Computed values

Ag in Fm-3m, no. 225, Mn-vacancy complex, at the global minimum of its migration energy profile by DFT-PBEsol (remark: a rival form or path lies close; this method missed its lab check) → lowest principal elastic dipole moment (positive sign: defect expands the lattice) -5.4 eV, second-largest principal component of the elastic dipole tensor (positive if the defect expands the lattice) -5.3 eV, maximum eigenvalue of the elastic dipole tensor P_ij (positive = expansive) -5.3 eV
MoO2Cl2 on fluorinated MgO(111) exposing 13.1 bridging F per 100 Å², molecular adsorption, coverage 1.09 nm⁻² by r²SCAN+rVV10 → minimum nonbonded Mo(ads)···F(surf) distance 3.28 Å, largest Mo-O bond length change, adsorbed minus free molecule 0.003 Å, largest Mo-Cl bond length change, adsorbed minus free molecule 0.000 Å
HfO4Zr in Pc, no. 7, W at the Hf position next to H at an interstitial site, polar orthorhombic phase, Hf and Zr in alternate (001) planes, charge -2, spin 1/2, about C1 symmetry, nucleus: Hf with 7 O at 2.03 to 2.31 Å, 3.83 Å from the atom with the most spin by PBEsol on HSE06 geometries (remark: hardly checked against measurements for such a metal; the isotropic part lacks core polarization) → isotropic hyperfine coupling constant of ¹⁷⁷Hf 3.36 MHz, axial part (A∥ − A_iso)/2 of the ¹⁷⁷Hf hyperfine tensor 0.17 MHz
alpha-Al2O3 in R-3c, no. 167, La at the Al position next to Zr at the Al position, charge +2, spin 1/2, about C1 symmetry, nucleus: La with 11 O at 2.13 to 3.07 Å, part of the defect, 4.13 Å from the atom with the most spin by DD-PBE0 on HSE06 geometries → Voronoi atomic spin population ρ 0.027 electrons